DFT results

Compound & System & Theory & Remark & Result \\
\hline
Ru (0001), bare & reaction Ru(acac)2(CO)2 → Ru(acac)2(CO)* + CO* (Ru(acac)2(CO)2 = bis(acetylacetonato)dicarbonylruthenium) at a full inhibitor layer of bis(dimethylamino)dimethylsilane (bound by SiMe2(NMe2)2 → SiC6H17N2* + ½ H2; 1.9 per nm²), cell footprint 1.57 nm², gas pressure set to 10 Pa & transition-state theory on r²SCAN+rVV10 & not checked against measurements; from a constrained structure, not a true saddle; the inhibitors move aside, over an unknown barrier; the top may be a constrained point on the way into the layer; the top may be too high; with estimated vibrations & log10 of the net turnover frequency in s⁻¹ at 150 °C, neglecting competing reactions -12.8; log10 of the net turnover frequency in s⁻¹ at 250 °C, neglecting competing reactions -11.0; log10 of the net turnover frequency in s⁻¹ at 350 °C, neglecting competing reactions -9.8 \\
TiN(111) terminated by a full O overlayer where the next N plane would sit, with one H per three O & reaction O-H* + Hf(MeCp)2Me2 → O-Hf(MeCp)2Me* + CH4 (Hf(MeCp)2Me2 = dimethylbis(methylcyclopentadienyl)hafnium), cell footprint 1.62 nm², gas pressure set to 10 Pa & transition-state theory on optB88-vdW//r²SCAN+rVV10 & r2SCAN+rVV10 missed its lab check on sticking probabilities; a higher saddle may lie on the way & E$_{a}$(from adsorbed state, 250 °C) in the Arrhenius rate law 0.60 eV; log10 of the surface reaction rate constant relative to the adsorbed state, k in s⁻¹, T = 250 °C 6.3; log10 of the reaction probability at 250 °C -1.2 \\
a-SiO$_{2}$ with an OH site density of 4.1 sites/nm² & reaction O-[C3H9Si]* + GaMe3 → O-GaMe2* + [C3H9Si]Me (GaMe3 = trimethylgallium) at a full inhibitor layer of (dimethylamino)trimethylsilane (bound by SiMe3(NMe2) + H* → SiC3H9* + C2H7N; 2.8 per nm²), less one molecule per cell,, 1.45 nm² of surface per supercell & rev-vdW-DF2//r²SCAN+rVV10 & not checked against measurements; includes a rearrangement of the surface; one patch of a glass that a learned potential made; the slab has a lower form & final-state energy with products adsorbed, relative to reactants at infinite separation -0.02 eV; net reaction energy with reactants and products at infinite separation 0.10 eV \\
fully H-covered 4H-SiC(0001) with one adatom on each top Si site & tricarbonyl(trimethylenemethane)ruthenium adsorbed, 0.98 nm² of surface per supercell & r²SCAN+rVV10 & not checked against measurements; on the hexagonally stacked one of this polytype's two terraces & energy of molecular adsorption, with negative values meaning bound -0.34 eV \\
bare W(110) & reaction MoOCl4 → MoOCl3* + Cl* at a full inhibitor layer of aniline (bound by aniline → C6H6N* + ½ H2; 2.7 per nm²), 1.48 nm² cell, gas at 10 Pa & transition-state theory on optB88-vdW//r²SCAN+rVV10 & not checked against measurements; with estimated vibrations & E$_{a}$(from adsorbed state, 400 °C) in the Arrhenius rate law 2.87 eV; log10 of the surface reaction rate constant relative to the adsorbed state, k in s⁻¹, T = 400 °C -8.3; log10 of the reverse rate constant in s⁻¹ at 400 °C -9.1; log10 of the reaction probability at 400 °C -4.5 \\
a-HfO$_{2}$ with an OH site density of 6.7 sites/nm² & reaction O-H* + HfCp(OMe)3 → O-Hf(OMe)3* + CpH (HfCp(OMe)3 = (cyclopentadienyl)trimethoxohafnium) at a full inhibitor layer of acetic acid (bound by AcOH + OH* → C2H3O2* + H2O; 6.7 per nm²), less one molecule per cell,, 1.19 nm² of surface per supercell & r²SCAN+rVV10 & not checked against measurements; a surface atom is drawn up, over an unknown barrier; an unconfirmed saddle; one patch of a glass that a learned potential made & saddle-point energy relative to the isolated reactants 0.70 eV; reaction barrier from the adsorbed state 1.61 eV; ΔE‡ shift of the TS level by the inhibitor (inhibited − uninhibited, best site on each) 2.36 eV \\
(2×1)-O/Mo(110) with 1/2 ML of O at 3-fold sites & reaction Ru(EtCp)2 → C14H17Ru* + H* (by C-H scission, with the H going to the surface's O; Ru(EtCp)2 = bis(ethylcyclopentadienyl)ruthenium), 1.12 nm² of surface per supercell & r²SCAN+rVV10 & crowded by its periodic images & net Bader charge of the reacting Mo atom at the TS 0.35 e; net Bader charge of the reacting O atom at the TS -1.12 e; net Bader charge of the reacting C atom at the TS -0.37 e; net Bader charge of the reacting H atom at the TS 0.13 e \\
bare cubic TaN(100), distorted & 3-hexyne adsorbed, 1.54 nm² cell & r²SCAN+rVV10 & a structure isn't fully relaxed; the ideal slab's distortion is peculiar to this cell & dipole moment change per cell upon adsorption (positive end outward = positive) 0.24 e Å; Φ(with adsorbate) − Φ(without adsorbate) -0.29 eV; zero-point energy correction to the adsorption energy 0.01 eV; adsorption entropy from harmonic vibrational frequencies at 250 °C and 1 bar -192 J/(mol K) \\